DFT results

SiHCl$_{3}$* dissociating to SiCl$_{3}$* + H* on Ni/Si-terminated NiSi(111) at 1.3 iPr-amd/nm², 1.54 nm² cell, iPr-amd: N,N'-diisopropylacetamidinate by RPBE//rev-vdW-DF2 (remark: the layer rearranges into a higher form than its reference, and a lower one may exist; the clean surface's cell may differ in width) => TS energy shift, covered minus clean surface, gas-referenced 0.70 eV
organosilicate glass (SiCOH) with 25% of its bridges as Si-CH$_{2}$-Si (Si$_{32}$C$_{16}$O$_{48}$H$_{32}$ model), reaction Si-O + CH3OH → Si-OCH3 + H-O of one molecule with one Si-O bond, scission of a representative 1.62 Å bond, with 3 O and 1 C around the attacked silicon and 2 Si subtending 133° at the leaving oxygen by r2SCAN on r2SCAN+rVV10 geometries (remark: barely checked against measurements; the glass is a bond-switching model; probably about 0.2 eV too low, to judge by coupled cluster on molecules; the highest of 2 saddles) => TS energy (relative to the isolated molecule and bare glass) 2.26 eV, ΔE‡ relative to the molecule's lowest minimum beside the bond 2.62 eV
AlN, defect pair of a sulfur dopant on a nitrogen site and a hafnium dopant on an aluminum site, charge +1, spin 1/2, about Cs symmetry, nucleus: Al with 3 N at 1.85 to 1.86 Å and 1 S at 2.21 Å, 3.83 Å from the atom with the most spin by DD-PBE0 on HSE06 geometries (remark: the isotropic part lacks core polarization) => a$_{iso}$(²⁷Al) 42.7 MHz, ²⁷Al dipolar hyperfine coupling b (A$_{∥}$ = a$_{iso}$ + 2b) 3.74 MHz
an N dangling bond (backed by two Si and one Ga) with added F near the interface of Si3N4 on the polar faces of GaN, 1.1 Å into the amorphous Si3N4 from interface 1, the Ga face, (0001), of GaN against Si3N4 by HISS (remark: one site in one model; the site was built around H, so may be tight; a lower structure may be missing; the passivant doesn't stay bonded at the defect; the defect moves or rebonds away from this site; not checked against measurements) => energy required to remove the F atom to a free neutral atom at fixed defect charge -1 2.14 eV, binding energy relative to an isolated F atom with the Fermi level at midgap of GaN (positive = bound) 2.14 eV, energy cost of removing the bound F as a free atom with E$_{F}$ at the conduction band edge of GaN 3.94 eV
reaction SiH$_{2}$Cl$_{2}$* → SiH$_{2}$Cl* + Cl* on Si-terminated MnP-type RhSi(011) (axes b < a < c) precovered with 12.6 Si per nm², 1.58 nm² of surface per periodic cell by RPBE//rev-vdW-DF2 (remark: not checked against measurements; the surface itself rearranges; the search may have missed a lower arrangement of the layer) => reaction energy E$_{rxn}$, non-interacting separate adsorbates -0.76 eV
Nb$_{2}$N in P$\bar{3}$1m, #162, potassium dopant on a niobium site, element-rich limits at μ$_{i}$ = μ$_{i}$(pure element) or where a vacancy formation energy reaches zero, other compounds neglected by PBEsol on r2SCAN geometries (remark: not checked against measurements) => dissolution energy of K from bulk K (Nb-rich) 5.34 eV, dissolution energy of K from bulk K (N-rich) 3.73 eV
α-quartz SiO$_{2}$, defect pair of an oxygen vacancy and a germanium dopant on a silicon site, total magnetic moment 1 μB for q = +1 and 0 μB for q = 0, metastable configuration at q = 0 by HSE06 (remark: one charge is never the lowest (negative U); such values missed their lab check) => relaxation energy in charge state +1, from the equilibrium geometry of charge state 0 1.43 eV, Huang–Rhys factor in charge state +1, starting from the geometry of charge state 0 42, effective phonon frequency ħΩ for charge state +1 in the +1/0 configuration coordinate diagram 28 meV, relaxation energy in charge state 0, from the equilibrium geometry of charge state +1 1.56 eV, Huang–Rhys factor in charge state 0, starting from the geometry of charge state +1 43, effective phonon frequency ħΩ for charge state 0 in the +1/0 configuration coordinate diagram 30 meV
0.25 ML O(fcc)/Pt(111)-(2×2), C atom (in C2H3O; bonded to O and C, and to O of the surface) of reacted acetic acid (split into C2H3O (on O and Pt) and OH (on Pt)), coverage = 0.94/nm2 by PBEsol ΔSCF on r2SCAN+rVV10 geometries (remark: other products may be lower) => C 1s core-level binding energy relative to E$_{F}$ (calibrated against one experimental peak) 286.92 eV
amorphous In-Ga-Zn-O (In:Ga:Zn = 1:1:4), O atom (bonded to 4 Zn; 3.52 Å from the defect) at an O vacancy with one H 2.9 Å away (charge -1; as H on metal; the missing O was bonded to 4 Zn; the metals nearest to the vacant site are Zn at 1.1 Å, Zn at 1.6 Å, Zn at 2.2 Å, Zn at 3.2 Å and Zn at 3.3 Å) by r2SCAN (remark: such values missed their lab check; a learned potential made the glass; metals trap two of the electrons, and in HSE06 such forms are almost never as stable as charge +1; includes a lasting rearrangement of the glass) => NQCC C_Q for ¹⁷O 3.91 MHz, η (EFG) 0.65
amorphous In-Ga-Zn-O (In:Ga:Zn = 4:1:1), In atom (bonded to 5 O; 3.77 Å from the defect) at an O vacancy with one H 2.9 Å away (charge -1; as H on metal; the missing O was bonded to 3 In and 1 Zn; the metals nearest to the vacant site are In at 1.9 Å, In at 2.1 Å, Zn at 2.2 Å, In at 2.2 Å and In at 3.6 Å) by r2SCAN (remark: not checked against measurements; a learned potential made the glass; it may ionize in a larger cell; metals trap two of the electrons, and in HSE06 such forms are almost never as stable as charge +1; without the cell's charged background, about 0.2 eV higher per unit of positive charge; with the core hole its sign may differ) => initial-state contribution to the In 1s binding energy shift from the average over In atoms in the defect-free film 0.01 eV, initial-state In 1s core-level binding energy shift relative to the same atom in the defect-free structure 0.04 eV
4H-SiC in P6$_{3}$mc, #186, defect pair of a carbon interstitial and a vanadium dopant on a silicon site, 4H polytype, charge 0, spin 1/2, on the quasi-cubic site of Si, about Cs symmetry, nucleus: Si with 4 C at 1.86 to 1.90 Å, 2.96 Å from the atom with the most spin, mean of 2 alike by DD-PBE0 on HSE06 geometries => Voronoi atomic spin population ρ 0.011 electrons
Sc adatom on a free-standing 1T-ZrS$_{2}$ monolayer with a nearest-neighbour S divacancy across the layer, one vacancy in the top and one in the bottom face, adatom binding site, substrate supercell of 46 atoms by r2SCAN+rVV10 => HOMO energy referenced to vacuum at the atom-bearing face -5.22 eV, E$_{LUMO}$ − E$_{vac}$ (atom side) -4.99 eV
beta-Si$_{3}$N$_{4}$, silver dopant on a silicon site, charge 0, spin 3/2, about Cs symmetry, nucleus: Ag with 4 N at 1.97 to 2.05 Å, part of the defect, 1.97 Å from the atom with the most spin by r2SCAN on HSE06 geometries (remark: transition-metal guests' couplings missed their lab check; the orbital term is left out, and may be large) => axial component b of the ¹⁰⁷Ag hyperfine tensor (A$_{∥}$ = A$_{iso}$ + 2b) -5.31 MHz
diffusion of the pair of substitutional Ru and a vacancy on Al sites in bulk L12 Al3Sc by PBEsol (remark: not checked against measurements) => E$_{mig}$ 2.00 eV
amorphous In-Ga-Zn oxide (In:Ga:Zn = 5:1:6), O atom (of those within 4 Å) whose 1s level changes most at an O vacancy (charge 0) by HSE06 ΔSCF on r2SCAN geometries (remark: not checked against measurements; a learned potential made the glass; some sites may ionize in a larger cell; some sites include a lasting rearrangement of the glass) => O 1s core-level shift (CLS) from the mean O 1s binding energy of the defect-free film, averaged over the 5 sites with 1 In and 3 Zn nearest neighbours 0.05 eV
interphase-boundary diffusion of Mn along the coincidence-matched Cu(111)/Mo(110) interface, coincidence lattice with 10:8 surface cells, θ = 5.3°, ε(Mo) = 0.3%, -1.7% by r2SCAN (remark: this method missed its lab check; an idealized interface) => substitutional manganese energy relative to the most stable manganese state there 0.00 eV, energy of substitutional Mn paired with an Cu-site vacancy, relative to the lowest-energy Mn state there 0.87 eV